First-principles data

formula & symmetry & case & method & remark & result \\
\hline
a-InGaZnO₄ & - & one He atom, static geometry at the minimum-energy site of one simulation cell, centre 1.35 Å from the closest atom of the guest-free glass, closest contact He···O = 2.55 Å & r²SCAN+rVV10 & a learned potential made the glass; bonds of the glass change & q_Bader(He) -0.03 e; largest single-atom displacement of the glass network 1.25 angstrom; glass deformation energy E_def 0.09 eV; residual strain energy E_strain after removing the gas 0.06 eV \\
a-HfO₂ & - & one He atom, at the transition state in the bottleneck of one simulation cell, within a ring of 4 Hf and 4 O, centered 1.89 Å from the nearest atom of the unperturbed glass, shortest contact He···O 2.09 Å & r²SCAN+rVV10 & a learned potential made the glass; the top is approximate, as no saddle converged & q_Bader(He) -0.05 e; largest single-atom displacement of the glass network 0.22 angstrom; glass deformation energy E_def 0.24 eV \\
TaN & P-6m2 & He trapped at a vacancy of N, He next to 2 N and 4 Ta & DFT (r2SCAN) & - & He Bader charge -0.16 e; volume of the He atom's Bader basin 3.7 Å^3 \\
phosphosilicate glass (P/Si molar ratio 0.125, simulated as Si₃₂P₄O₇₄) & - & one He atom, at the transition state in the bottleneck of one simulation cell, within a ring of 6 Si and 6 O, centered 2.11 Å from the nearest atom of the unperturbed glass, shortest contact He···O 2.29 Å & r²SCAN+rVV10 & the glass is a bond-switching model & q_Bader(He) -0.02 e; largest single-atom displacement of the glass network 0.22 angstrom; glass deformation energy E_def 0.07 eV \\
sp²-bonded amorphous phase of BN & - & one He atom, guest at the transition state, in the ring of 8 B and 8 N forming one cell's bottleneck, centered 2.03 Å from the nearest atom of the guest-free glass, with a closest He–B contact of 2.17 Å & r²SCAN+rVV10 & the glass is a bond-switching model & q_Bader(He) -0.03 e; largest single-atom displacement of the glass network 0.17 angstrom; glass deformation energy E_def 0.08 eV \\
H-free amorphous silicon oxycarbide with 9 at.% C (Si₄₂C₁₀O₆₄ model) & - & one He atom, transition-state structure in a ring of 12 Si, 1 C and 11 O atoms at the bottleneck of a single cell, with a closest contact of 2.87 Å (He–O), centered 2.86 Å from the nearest atom in the unperturbed amorphous network & r²SCAN+rVV10 & the glass is a bond-switching model; the top is approximate, as no saddle converged & q_Bader(He) -0.01 e; largest single-atom displacement of the glass network 0.01 angstrom; glass deformation energy E_def 0.00 eV \\
amorphous SiO2 & - & one He atom, at one cell's bottleneck, in a ring of 7 Si and 7 O atoms, centred 2.29 Å from the nearest atom of the undisturbed glass, closest contact He to O 2.38 Å, at the transition state & r²SCAN+rVV10 & a learned potential made the glass & q_Bader(He) -0.02 e; largest single-atom displacement of the glass network 0.12 angstrom; glass deformation energy E_def 0.03 eV \\
a-ZrO₂ & - & one He atom, static geometry at the minimum-energy site of one simulation cell, centre 2.2 Å from the closest atom of the guest-free glass, closest contact He···O = 2.33 Å & r²SCAN+rVV10 & a learned potential made the glass & q_Bader(He) -0.04 e; largest single-atom displacement of the glass network 0.13 angstrom; glass deformation energy E_def 0.04 eV \\
Si & Fd-3m & interstitial He at the coherent twin boundary on (111), charge 0 & r²SCAN (VASP) & - & net atomic charge of He from Bader analysis, lowest-energy site in the fault -0.1 e; minimum He–Si separation for the most stable site within the fault 2.555 angstrom; Bader charge of He far from the fault -0.1 e; d_min(He–Si) far from the fault 2.402 angstrom; relaxation volume at a bulk-like site far from the fault plane 4.2 Å^3 \\
borophosphosilicate glass with three B and two P to 14 Si (modelled as Si28B6P4O75) & - & one He atom, at one cell's bottleneck, in a ring of 5 Si, 1 B, 1 P and 7 O atoms, centred 2.16 Å from the nearest atom of the undisturbed glass, closest contact He to O 2.31 Å, at the transition state & r²SCAN+rVV10 & the glass is a bond-switching model & q_Bader(He) -0.02 e; largest single-atom displacement of the glass network 0.17 angstrom; glass deformation energy E_def 0.04 eV \\
a-Ta₂O₅ & - & one He atom, at the transition state in the bottleneck of one simulation cell, within a ring of 5 Ta and 5 O, centered 1.8 Å from the nearest atom of the unperturbed glass, shortest contact He···O 2.06 Å & r²SCAN+rVV10 & a learned potential made the glass; the barrier is only a lower bound for its path & q_Bader(He) -0.04 e; largest single-atom displacement of the glass network 0.30 angstrom; glass deformation energy E_def 0.27 eV \\
amorphous SiO₂ network averaging 1/6 OH group per Si atom (model stoichiometry Si₃₆O₇₅H₆) & - & one He atom, in the transition state at the diffusion bottleneck of one model cell, within a ring of 11 silicon and 11 oxygen atoms, centred 1.54 Å from the nearest atom of the undistorted glass, with a closest contact of 1.78 Å between He and H & r²SCAN+rVV10 & the glass is a bond-switching model & q_Bader(He) -0.02 e; largest single-atom displacement of the glass network 0.39 angstrom; glass deformation energy E_def 0.06 eV \\
hydrogenated amorphous silicon carbonitride (a-SiCN:H, 39 at.% H, Si₃₆N₂₂C₂₈H₅₄ cell) & - & one He atom, at the transition state in the bottleneck of one simulation cell, centered 2.11 Å from the nearest atom of the unperturbed glass, shortest contact He···H 2.24 Å & r²SCAN+rVV10 & the glass is a bond-switching model & q_Bader(He) -0.02 e; largest single-atom displacement of the glass network 0.14 angstrom; glass deformation energy E_def 0.01 eV \\
a-Al₂O₃ & - & one He atom, static geometry at the minimum-energy site of one simulation cell, centre 2.34 Å from the closest atom of the guest-free glass, closest contact He···Al = 2.36 Å & r²SCAN+rVV10 & a learned potential made the glass & q_Bader(He) -0.03 e; largest single-atom displacement of the glass network 0.04 angstrom; glass deformation energy E_def 0.01 eV \\
hydrogenated amorphous silicon nitride (SiN:H) with 20% H (modelled as Si44N62H26) & - & one He atom, at one cell's bottleneck, in a ring of 9 Si and 9 N atoms, centred 1.5 Å from the nearest atom of the undisturbed glass, closest contact He to H 1.73 Å, at the transition state & r²SCAN+rVV10 & the glass is a bond-switching model & q_Bader(He) -0.03 e; largest single-atom displacement of the glass network 0.33 angstrom; glass deformation energy E_def 0.08 eV \\
organosilicate glass (SiCOH) with CH3/Si = 1/3 (Si₃₀C₁₀O₅₅H₃₀ model) & - & one He atom, at the transition state in the bottleneck of one simulation cell, centered 2.08 Å from the nearest atom of the unperturbed glass, shortest contact He···H 2.19 Å & r²SCAN+rVV10 & the glass is a bond-switching model & q_Bader(He) -0.01 e; largest single-atom displacement of the glass network 0.20 angstrom; glass deformation energy E_def 0.01 eV \\